{"compound": "a-InGaZnO4 (cooled at 270 K/ps) with interstitial H", "system": "168-atom cell, configuration 8, Fermi energy at the conduction band edge, ½H2 reference", "method": "r²SCAN", "remark": "a learned potential made the glass; not checked against measurements; includes a lasting rearrangement of the glass", "formation energy at the most stable site (charge -1, as a hydroxyl beside two trapped electrons) [eV]": -0.13}